crystal & case & method & remark & result \\
\hline
reaction Hf(N(CH3)2)(NH)* → Hf(N(CH3)2)* + NH* on Hf/N-terminated HfN(100) & - & r2SCAN+rVV10//rev-vdW-DF2 & the same calculation in rev-vdW-DF2 missed its lab check; the program warned about an electronic state & E$_{TS}$ − E$_{IS}$, with the adsorbed reactant as initial state 2.49 eV \\
the gas-phase reaction GaH2(iBu) → GaH + isobutane & - & PBE0-D3(BJ) & - & imaginary frequency of the transition state (absolute value) 1172 1/cm; Ga···H separation in the TS structure for the bond undergoing scission 1.527 angstrom; Ga···C separation in the TS structure for the bond undergoing scission 2.366 angstrom; transition-state C-H bond length (bond being formed) 1.812 angstrom \\
clean p(2×2)-reconstructed Si(100) surface with asymmetric dimers & band of the wag of CH2 bonded to C and N (mixed with the umbrella of CH3 bonded to C; 3 modes per cell) at the reacting site after the step Hf(NEtMe)4 → Hf(NEtMe)3* + NEtMe*, in-plane cell area of 1.2 nm² & r2SCAN+rVV10 & the product may have lower forms & mean harmonic wavenumber weighted by IR intensity 1376 1/cm; harmonic band position after H → D exchange 1128 1/cm \\
fluorine substituting for oxygen in amorphous InGaZnO$_{4}$ generated with a cooling rate of 3 K/ps & oxygen site, original nearest neighbors: Zn 1.99 Å, In 2.03 Å, In 2.05 Å & HSE06 & a learned potential made the glass; not checked against measurements; one site in one model & incorporation energy of ½F$_{2}$ into the O vacancy (initial charge 0, final charge +1, Fermi energy at the CBM, negative if exothermic) -3.73 eV; incorporation energy of ½F$_{2}$ into the O vacancy (initial charge +2, final charge +1, Fermi energy at the CBM, negative if exothermic) -4.62 eV \\
a-SiO$_{2}$ slab with 4.1 surface OH per nm² & reaction O-H* + Mo(cht)(CO)3 → O-Mo(CO)3(cht·H)* (Mo(cht)(CO)3 = tricarbonyl(cycloheptatriene)molybdenum) at a full inhibitor layer of bis(dimethylamino)dimethylsilane (bound by SiMe2(NMe2)2 + H* → SiC4H12N* + C2H7N; 2.1 per nm²), less one molecule per cell,, A = 1.45 nm² per cell & r2SCAN+rVV10 & one patch of a glass that a learned potential made; the reference layer relaxed to a lower form; the slab has a lower form & Bader atomic charge of the O atom taking part in the reaction, at the transition state -1.50 e; Bader atomic charge of the H atom taking part in the reaction, at the transition state 0.30 e; Bader atomic charge of the Mo atom taking part in the reaction, at the transition state 1.42 e; Bader atomic charge of the C atom taking part in the reaction, at the transition state -0.19 e \\
the gas-phase reaction Ge(allyl)2 → Ge(allyl) + allyl & - & CCSD(T)//PBE0-D3(BJ) & not checked against measurements; the program warned about an electronic state & bond dissociation enthalpy, ΔH_298 206.1 kJ/mol \\
Ru(PH$_{3}$) + CO dissociation channel of the isolated Ru(CO)(PH$_{3}$) molecule & - & PBE0-D3(BJ)//ωB97X-D3(BJ) & not checked against measurements; a ground state's spin is unsure; a species has a lower, rearranged form & bond dissociation energy at 0 K 2.39 eV \\
a-Si$_{4}$O$_{5}$N$_{2}$ & one N2 molecule & r2SCAN+rVV10 & not checked against measurements; a learned potential made the glass & median lowest-site insertion energy E$_{ins}$ (5 cells, free-gas reference, negative = bound) -0.11 eV; ZPE-corrected solution energy at the most stable site (relative to the free gas, negative if bound, median of 5 cells) -0.06 eV \\
vacuum-separated HfO$_{2}$ (101) slab containing 6 cation planes and constructed from the tetragonal structure (space group P42/nmc) & indexed to lattice parameters 3.6, 3.6 and 5.2 Å, clean slab, each 45 Å² surface cell containing 1 O vacancy and 2 Al on second-cation-layer Hf sites & one-shot HSE06 on r2SCAN+rVV10 orbitals and geometries & not checked against measurements; the doped film is only metastable & E$_{sol}$(Al) w.r.t. α-Al₂O₃ and monoclinic HfO$_{2}$ 0.459 eV per Al \\
S at the Σ11 (113)[1-10] symmetric tilt grain boundary in bcc Mo & one solute atom per 0.99 nm² & r²SCAN & not checked against measurements & E(solute at its as-cleaved free-surface site) − E(solute on a substitutional site in bulk Mo) -4.53 eV \\
monoclinic hafnia & Pd$_{\mathrm{Hf}}$, net spin moment: 1 μB for charge -1, 0 μB for charge -2, metastable defect configuration for charge -2 & HSE06 & a lower electronic state was found; the host also self-traps holes; such values missed their lab check & free-to-bound emission linewidth at 0 K (hole capture in charge state -2) 0.51 eV \\
gas-phase dissociation nBuSH⁻ (in loosely held pieces) → CH3CH2CH2CHSH⁻ + H & parent molecule: 1-butanethiol & ωB97M-V//ωB97X-D3(BJ) & not checked against measurements; the ion is at best metastable & dissociation energy D_0 2.74 eV \\
Na_In in free-standing monolayer InSe & - & HSE06 & a charge is only barely stable; such values missed their lab check & transition level ε(-/2-) measured from the VBM 2.27 eV; transition level ε(-/2-) measured down from the CBM 0.00 eV; defect level ε(-1/-2) with respect to the vacuum level -4.17 eV \\
aqueous conversion of [Zn(C3H4N2)(OH)(H2O)3]⁺ (trigonal bipyramidal, singlet, ligand bound by 1 ring N, protonated at ring N) to [Zn(C3H3N2)(H2O)5]⁺ (octahedral, singlet, ligand bound by 1 ring N) & balanced by liquid water; ligand, in any protonation state: pyrazole & PBE0-D3(BJ)/SMD//B3LYP-D4 with no outer waters & not checked against measurements & standard ΔG at 25 °C 9.3 kJ/mol \\
short-circuited metal-insulator-metal stack (metal: Pt(111), insulator: wurtzite Ga$_{0.67}$Sc$_{0.33}$N(0001)) & t = 8 cation layers, ordered zigzag chains of minority cations, fcc Pt strained to film, monodomain, abrupt interfaces, layers numbered along +P & r2SCAN+rVV10 & not checked against measurements & layer-averaged cation Bader charge (cation layer 1) 1.70 e; layer-averaged cation Bader charge (cation layer 2) 1.70 e; layer-averaged cation Bader charge (cation layer 3) 1.70 e; layer-averaged cation Bader charge (cation layer 4) 1.70 e; layer-averaged cation Bader charge (cation layer 5) 1.70 e; layer-averaged cation Bader charge (cation layer 6) 1.70 e \\
reaction Rh(C2H4)2(acac)* + H* → Rh(C2H4)2* + Hacac* on Rh(211) & Hacac: acetylacetone (enol), acac: acetylacetonate & rev-vdW-DF2 & this method puts whole depositions too far uphill; a pose with a barely broken bond is lower & ΔE$_{r}$ (each adsorbed species calculated separately) -1.16 eV \\
a-Si$_{3}$N$_{4}$ slab terminated by NH$_{2}$ (4.3 nm⁻²) and NH (4.3 nm⁻²) & reaction N-[C2H6ClSi]* + HfCl4 → N-HfCl3* + [C2H6ClSi]Cl at a full inhibitor layer of dichlorodimethylsilane (bound by SiMe2Cl2 + H* → SiC2H6Cl* + HCl; 2.6 per nm²), cell footprint 1.16 nm², gas pressure set to 10 Pa & transition-state theory on rev-vdW-DF2//r2SCAN+rVV10 & not checked against measurements; a higher saddle may lie on the way; its edge-sharing tetrahedra may be unusually reactive; one patch of a glass that a learned potential made; the slab has a lower form; with estimated vibrations & lg(r$_{net}$ / s⁻¹) per site, competing pathways excluded, T = 150 °C -33.7; lg(r$_{net}$ / s⁻¹) per site, competing pathways excluded, T = 250 °C -27.8; lg(r$_{net}$ / s⁻¹) per site, competing pathways excluded, T = 350 °C -23.7 \\
B solutes at the symmetric Σ11 (113)[1$\bar{1}$0] tilt boundary in fcc Ir & interstitial, 1.17 solute atoms/nm² & LAK + Landauer transport & the same calculation in r2SCAN missed its lab check on pure metals' clean boundaries; may not be converged & solute-induced increase in specific grain boundary resistance -0.001 fΩ m²; AR 0.298 fΩ m²; mean probability of electron backscattering at the interface 37.4 %; conductance per area from the Landauer formula 1.255 ×10¹⁵ S/m² \\
decomposition of adsorbed SiF$_{2}$CH$_{3}$ to adsorbed SiFCH$_{3}$ and adsorbed F on the silicon-terminated (10$\bar{1}$1) face of hexagonal MoSi$_{2}$ & - & harmonic transition-state theory on optB88-vdW//rev-vdW-DF2 & the same calculation in rev-vdW-DF2 missed its lab check on barriers; no saddle was found on the path & base-10 logarithm of the forward reaction rate constant in s⁻¹ at 200 °C 13.0; base-10 logarithm of the forward reaction rate constant in s⁻¹ at 300 °C 13.1; base-10 logarithm of the forward reaction rate constant in s⁻¹ at 400 °C 13.1; log10 of the reverse rate constant in s⁻¹ at 300 °C, per site at unit coverages 11.7 \\
reaction of Al(CH$_{3}$)$_{2}$Cl with H$_{2}$O$_{2}$ to form Al(CH$_{3}$)$_{2}$(OOH) and HCl in the gas phase & - & ωB97X-D3(BJ) & - & Al–Cl interatomic distance for the bond that reacts in the first reactant 2.11 angstrom; Mayer bond order (MBO) of the reactive Al–Cl bond in the first reactant 1.14; Hirshfeld charge of Al in the first reactant 0.58 e; reacting H-O bond distance in reactant 2 0.97 angstrom; Mayer bond order of the reacting H-O bond in the second reactant 0.98 \\
HCOOH* dissociation to HCOO* + H* on CO/Ru(0001) with 9.8 CO species/nm² & in-plane cell area 1.02 nm² & rev-vdW-DF2 & this method missed its lab check on clean surfaces' barriers & E$_{TS}$ − E$_{IS}$, with the adsorbed reactant as initial state 0.80 eV; activation energy of the reverse reaction from the separately adsorbed products 1.22 eV; ΔE$_{TS}$ relative to the clean surface (gas-phase reference for both) 0.13 eV \\
one nickel atom on an unsupported InSe monolayer with one selenium vacancy on the upper side & binding site reached from above, in-plane periodic sheet, 63 atoms per cell excluding the adatom & HSE06+rVV10 on r2SCAN+rVV10 geometries & - & highest occupied molecular orbital (HOMO) energy with respect to the vacuum on the atom's side of the sheet -6.07 eV; energy of the lowest unoccupied state referenced to the atom-side vacuum level -4.25 eV \\
the aqueous conversion of [In(C7H3NO4)(H2O)4]⁺ (pentagonal bipyramidal, singlet, ligand bound by 2 carboxyl O and 1 ring N) to [In(C7H3NO4)(H2O)3]⁺ (octahedral, singlet, ligand bound by 2 carboxyl O and 1 ring N) & balanced by liquid water; ligand, in any protonation state: dipicolinate & ωB97M-V/SMD//B3LYP-D4 with no outer waters & not checked against measurements & standard ΔG at 25 °C 12.3 kJ/mol \\
GeH(GeH$_{3}$)(OH)-GeH$_{3}$ + H$_{2}$O$_{2}$ reaction in water (Ge–Ge bond oxidation, Ge cluster model) & 3 additional explicit water molecules, 1 M etchant, stepwise oxidation & ωB97M-V/SMD//B3LYP-D4 & this method missed its lab check & relative electronic energy of the pre-reactive complex (separated reactants set to zero) -36.9 kJ/mol; electronic energy of the first transition structure (Ge–O formation accompanied by 2 H transfers) measured from the reactants at infinite separation 62.2 kJ/mol; electronic energy change on forming the intermediate adduct from the isolated reactants 42.6 kJ/mol; electronic energy of the second transition state relative to the separated reactants (Ge-O forms, Ge-Ge breaks and O-O breaks) 97.6 kJ/mol; relative electronic energy of the product complex (separated reactants set to zero) -417.0 kJ/mol \\